DFT results

tBuCOOH adsorbed on hydroxylated monoclinic HfO2(-111), with 2.3 terminal OH and 2.3 bridging OH per nm², molecular adsorption, coverage 0.76 nm⁻²; r²SCAN+rVV10 (remark: at best metastable, as a reacted form is lower in r2SCAN+rVV10); shortest O-Hf bond length between adsorbate and surface: 2.21 Å; closest H···O hydrogen-bonding contact from adsorbate O-H to the acceptor O: 1.35 Å; largest O-H bond length change upon adsorption: 0.121 Å; largest C-O bond length change upon adsorption: -0.076 Å; maximum adsorption-induced C–C bond length change: 0.010 Å